With RPBE, we obtain for diffusion of the pair of substitutional Cl and a vacancy on Si sites along the (103)[010] symmetric tilt grain boundary in C11b MoSi2 (remark: not checked against measurements) a point-defect segregation energy from bulk MoSi2 (negative if exothermic) of -1.46 eV.
Calculations on diffusion of the interstitial O along the coincidence interface of tetragonal MoSi2(110) with Ti(0001) (matched at 4:9 surface cells, rotated by 0.1°, Ti strained by 2.8% and 2.5%) with r2SCAN (remark: this method missed its lab check; an idealized interface; the defect probably lies lower away from the interface) yield a point-defect segregation energy from bulk MoSi2 (negative if exothermic) of -5.87 eV.
Calculations on diffusion of the interstitial N along the coincidence interface of tetragonal MoSi2(110) with Ta-terminated WC-type TaN(0001) (4:9 surface unit cells, twist angle 0.1°, in-plane strain in TaN of 2.8% and 2.5%) with RPBE (remark: the same calculation in r2SCAN missed its lab check; an idealized interface) yield a point-defect segregation energy from bulk MoSi2 (negative if exothermic) of -3.97 eV.